crystal, symmetry, system, method, remark, result
rhombohedral graphite (C), -, "neutral C vacancy, 32-atom supercell", LDA, -, maximum site-projected spin moment 0.000 μB
3R-NbS2, -, "two-dimensional crystal, 2-layer", r2SCAN+D3(BJ), -, DOS within ~0.2 eV of E_F 0.923 states/eV per atom
TlInP2S7, "C2, No. 5", -, GGA-PBE, -, length of lattice vector a 8.915 angstrom; b-axis lattice constant 10.17 angstrom; unit-cell edge length c 6.854 angstrom; β (conventional cell) 101.1 °
FeCo2, "P-3m1, No. 164", -, LDA, -, net magnetization 1.64 Bohr magnetons per atom
Ag6AlSn, Pmm2, -, GGA-PBEsol, -, DOS within ~0.4 eV of E_F 0.287 states/eV per atom
GaAl5N6, "R3, No. 146", "N-site C (site 4 of 4), 4.17% C doping", r²SCAN, -, calculated maximum gap around the Fermi energy 3.152 eV; calculated occupied-unoccupied gap 0.914 eV
IrPd(11-20) surface, "R-3m, No. 166", 5.4 Å slab, PET-OMat-S (machine-learned potential), -, surface energy per unit area 2.04 J/m2
ordered In0.5Ga0.5Sb(11-20) surface, "P3m1, No. 156", 6.8 Å slab, PBEsol+D3, doubtful: it includes the strain energy of another functional's geometry, surface energy per unit area 0.57 J/m2
In5GaTe3Se3, "Cm, No. 8", -, r2SCAN+D3(BJ), -, mean layer spacing 8.681 angstrom
Ge5Si(100) surface, "Imm2, No. 44", 8.0 Å layer with hydrogen surface passivation, LAK, doubtful: it includes the strain energy of another functional's geometry, surface formation energy with respect to the bulk and H2 molecules 0.228 J/m2
SnSi5C6, "P3m1, No. 156", "neutral vacant C site (site 3 of 6), 36-atom supercell", PBE+D3(BJ), -, calculated occupied-unoccupied gap 0.000 eV
ZrSSe, "P3m1, No. 156", "two-dimensional crystal, 3-layer", LDA, -, calculated min. direct gap 1.035 eV
NbMoTe4, P-6m2, "neutral Mo interstitial, 24-atom cell, from the pure elements", optB88-vdW, doubtful: it includes the strain energy of another functional's geometry, formation energy E_f 1.81 eV
Ti2ZrCN2(110) surface, "I4mm, No. 107", 8.7 Å slab, r²SCAN, -, DOS within ~0.2 eV of E_F 0.263 states/eV per atom
Na5Cd2As3, "I4/mmm, No. 139", -, LAK, -, DOS within ~0.4 eV of E_F 0.017 states/eV per atom
La5Sb3, "P63/mcm, No. 193", -, LDA, -, DOS within ~0.4 eV of E_F 1.044 states/eV per atom